Calculated properties

RhSi$_3$P$_3$ in #4 / r²SCAN / electron band mass: 0.60 mₑ
Ti2ReZn in P4/mmm / r²SCAN / nearest-neighbour Ti–Re distance: 2.67 angstrom / nearest-neighbour Ti–Zn distance: 2.74 angstrom
Y$_2$Ni$_3$RuSi$_4$ (yttrium nickel ruthenium silicide) in #115, Mössbauer signal from 99Ru nuclei / r²SCAN / Ru Mössbauer shift δ (w.r.t. Ru metal): -0.20 mm/s / Ru quadrupole coupling constant: -0.07 mm/s / Ru-site V$_{zz}$: -0.88 ×10²¹ V/m² / η$_Q$(Ru): 0.00
MnRh5S in P4/mmm / r²SCAN / ε″ (interband, 0.5 eV): 102 / ε″ (interband, 0.75 eV): 75 / ε″ (interband, 1 eV): 59 / ε″ (interband, 1.25 eV): 47 / ε″ (interband, 1.5 eV): 35 / ε″ (interband, 2 eV): 22
Sc$_8$IrGa$_3$ intermetallic in #186 / r²SCAN / Sc 3d projected DOS at the Fermi level (states/eV per Sc atom): 0.13 / Ir 5d projected DOS at the Fermi level (states/eV per Ir atom): 0.024 / Ga 4s projected DOS at the Fermi level (states/eV per Ga atom): 0.003 / Ga 4p projected DOS at the Fermi level (states/eV per Ga atom): 0.038
Li2TlLaO4 in I-42m / r²SCAN shifted to the HSE06 gap / threshold energy for direct absorption of 1 per micrometer: 3.43 eV / calculated optical absorption onset relative to E$_g$: 0.26 eV / threshold energy for direct absorption of 10 per micrometer: 3.72 eV / α at 589 nm (direct transitions only): 0.00 per μm / limiting efficiency of a 0.5-micrometre-thick solar cell based on the direct absorption spectrum: 1.4 %
Na2Pa2USe6 in C2/m / r²SCAN+rVV10 / distance to the convex hull: 68 meV/atom / E$_{coh}$: 5.00 eV atom⁻¹ / theoretical density: 6.62 g/cm^3 / formation energy with SOC: -1.524 eV atom⁻¹
MgPt$_7$ intermetallic in #225 / r²SCAN / density of states at the Fermi energy: 1.14 per eV per atom
FrCl$_5$ (francium chloride) in #12 / r²SCAN+rVV10 / Fr-site V$_{zz}$: 4.93 ×10²¹ V/m² / η$_Q$(Fr): 0.20
Sr$_2$Au$_3$ZnIn$_4$ intermetallic in #115 / r²SCAN / formation energy from the elements: -0.56 eV atom⁻¹
HfZr$_3$ intermetallic in #59 / r²SCAN / Hf-site V$_{zz}$: 9.24 ×10²¹ V/m² / η$_Q$(Hf): 0.06 / size of the Hf NMR quadrupolar coupling C$_Q$: 753 MHz / highest-frequency Hf NQR line: 161 MHz
Cs$_3$Ag$_2$I$_7$ (cesium silver iodide) in #139 / r²SCAN+rVV10 / real part of the dielectric constant at a wavelength of 633 nm: 0.79 / imaginary part of the dielectric function at 633 nm: 1.5
Bi$_2$CoRuO$_8$ (bismuth cobalt ruthenium oxide) in #65 / r²SCAN+U / Bi-site V$_{zz}$: 20.8 ×10²¹ V/m² / η$_Q$(Bi): 0.73 / size of the Bi NMR quadrupolar coupling C$_Q$: 212 MHz / highest-frequency Bi NQR line: 33.7 MHz / Co-site V$_{zz}$: -9.34 ×10²¹ V/m² / η$_Q$(Co): 0.74
CuTcCl$_6$ (copper technetium chloride) in #12 / r²SCAN+rVV10 / effective mass of holes in the [101] direction: 0.93 mₑ / effective mass of holes in the [10−1] direction: 1.1 mₑ
HfZrTiPd$_4$As$_4$ in #6 / r²SCAN / plasma energy: 1.05 eV / RMS Fermi velocity: 2.38 ×10⁵ m/s / interconnect figure of merit ρλ: 117 ×10⁻¹⁶ Ω m² / min. plasma freq.: 0.81 eV / maximum plasma frequency: 1.25 eV / best-axis ρλ: 89.1 ×10⁻¹⁶ Ω m²
La$_2$N$_2$Te in #15 / r²SCAN / size of the N NMR quadrupolar coupling C$_Q$: 2.49 MHz / highest-frequency N NQR line: 1.99 MHz / Te-site V$_{zz}$: 7.06 ×10²¹ V/m² / η$_Q$(Te): 0.86